{"compound": "triclinic LuMoO₄Cl", "space_group": "P1̄, triclinic", "method": "DFT-r2SCAN", "formation energy per atom [eV atom⁻¹]": -2.7}
{"compound": "orthorhombic PtRh₂Zn", "space_group": "Cmmm, orthorhombic", "method": "MS-PBEl", "remark": "doubtful: it includes the strain energy of another functional's geometry", "formation energy per atom [eV atom⁻¹]": -0.2}
{"compound": "W2Mo4C5Si", "space_group": "P3m1", "method": "DFT-HSE06", "remark": "doubtful: it includes the strain energy of another functional's geometry", "formation energy per atom [eV atom⁻¹]": -0.1}
{"compound": "tetragonal Al₄Pb", "space_group": "I4/m, tetragonal", "method": "DFT-HSE06", "formation energy per atom [eV atom⁻¹]": 0.2}
{"compound": "monoclinic Mg₂SiTe₃Se", "space_group": "Cm, monoclinic", "method": "SevenNet-0 (machine-learned potential)", "remark": "doubtful: it relaxed to a cell whose proportions differ from the given one's by over 8%", "formation energy per atom [eV atom⁻¹]": -0.6}
{"compound": "trigonal Cd₄Mg₂STe₅", "space_group": "P3m1, trigonal", "method": "DFT-r2SCAN", "formation energy per atom [eV atom⁻¹]": -0.8}
{"compound": "Zr2SSe3", "space_group": "P-3m1", "method": "PET-MAD-S 1.6 (machine-learned potential)", "remark": "doubtful: it includes the strain energy of another functional's geometry", "formation energy per atom [eV atom⁻¹]": -1.6}
{"compound": "TiNbMo6", "space_group": "P4/mmm", "method": "PET-OMat-S (machine-learned potential)", "formation energy per atom [eV atom⁻¹]": -0.1}
{"compound": "TaPd2", "space_group": "I4/mmm", "method": "SCAN", "remark": "doubtful: it includes the strain energy of another functional's geometry", "formation energy per atom [eV atom⁻¹]": -0.5}
{"compound": "tetragonal TiVC", "space_group": "I4̄2d, tetragonal", "method": "DFT-HSE06", "formation energy per atom [eV atom⁻¹]": -0.7}
{"compound": "Zr2RuZn2", "space_group": "I4/mmm", "method": "optB88-vdW", "remark": "doubtful: it includes the strain energy of another functional's geometry", "formation energy per atom [eV atom⁻¹]": -0.3}
{"compound": "Ir3Si", "space_group": "I4/mcm", "method": "MS1", "formation energy per atom [eV atom⁻¹]": -0.3, "experiment": "formation enthalpy = -36.7 kcal/mol (298 K)"}
{"compound": "Sr4As2HBr", "space_group": "R-3m", "method": "TPSS", "formation energy per atom [eV atom⁻¹]": -1.3}
{"compound": "rhombohedral Pb₂Cd₂S₃Se", "space_group": "R3̄m, rhombohedral", "method": "DFT-r2SCAN", "formation energy per atom [eV atom⁻¹]": -0.7}
{"compound": "rhombohedral Na₂MnSnI₆", "space_group": "R3, rhombohedral", "method": "DFT-r2SCAN", "formation energy per atom [eV atom⁻¹]": -1.1}
{"compound": "rhombohedral Ta₂W₄Mo", "space_group": "R3̄m, rhombohedral", "method": "optB88-vdW", "remark": "doubtful: it includes the strain energy of another functional's geometry", "formation energy per atom [eV atom⁻¹]": -0.1}
{"compound": "Mg2AuCu", "space_group": "P4/mmm", "method": "optB88-vdW", "formation energy per atom [eV atom⁻¹]": -0.4}
{"compound": "tetragonal Pd₅In", "space_group": "P4/mmm, tetragonal", "method": "OFR2", "formation energy per atom [eV atom⁻¹]": -0.2}
{"compound": "trigonal Rb₂NaTa₃O₉", "space_group": "P3̄m1, trigonal", "method": "MACE-MPA-0+D3(BJ) (machine-learned potential)", "formation energy per atom [eV atom⁻¹]": -2.8}
{"compound": "trigonal YSc₂Ga₃N₆", "space_group": "P3̄m1, trigonal", "method": "DFT-PBEsol", "formation energy per atom [eV atom⁻¹]": -1.0}
{"compound": "trigonal TaWS₃Te", "space_group": "P3m1, trigonal", "method": "RPA@r2SCAN", "formation energy per atom [eV atom⁻¹]": -0.9}
{"compound": "tetragonal yttrium niobate", "method": "DFT-HSE06", "formation energy per atom [eV atom⁻¹]": -3.4}
{"compound": "SrYAl2Ga2", "space_group": "Imm2", "method": "vdW-DF2", "formation energy per atom [eV atom⁻¹]": -0.4}
{"compound": "rhombohedral ordered InAs₀.₂Sb₀.₈", "space_group": "R3m, rhombohedral", "method": "PET-OMAD-S (machine-learned potential)", "formation energy per atom [eV atom⁻¹]": -0.1}
{"compound": "monoclinic AlGaAsSb", "space_group": "Cc, monoclinic", "method": "DFT-HSE06", "formation energy per atom [eV atom⁻¹]": -0.4}
{"compound": "CrCo2Ni2", "space_group": "C2/m", "method": "PET-OMat-S (machine-learned potential)", "formation energy per atom [eV atom⁻¹]": 0.0}
{"compound": "tetragonal Li₂InGaO₄", "space_group": "I4̄, tetragonal", "method": "RPA@r2SCAN", "formation energy per atom [eV atom⁻¹]": -2.1}
{"compound": "monoclinic Rb₂Cs₂ThO₄", "space_group": "C2/m, monoclinic", "method": "DFT-PBEsol", "formation energy per atom [eV atom⁻¹]": -2.1}
{"compound": "tetragonal BaTaNO₂", "space_group": "P4mm, tetragonal", "method": "WC", "formation energy per atom [eV atom⁻¹]": -2.4}
{"compound": "tetragonal RbNaCdS₂", "space_group": "I4̄m2, tetragonal", "method": "SevenNet-0+D3(BJ) (machine-learned potential)", "formation energy per atom [eV atom⁻¹]": -1.0}
{"compound": "Ga2BNP2", "space_group": "Cm", "method": "MACE-MPA-0 (machine-learned potential)", "formation energy per atom [eV atom⁻¹]": -0.2}
{"compound": "tetragonal Sr₂GaSbO₆", "space_group": "I4/m, tetragonal", "method": "r2SCAN+D3(BJ)", "formation energy per atom [eV atom⁻¹]": -2.5}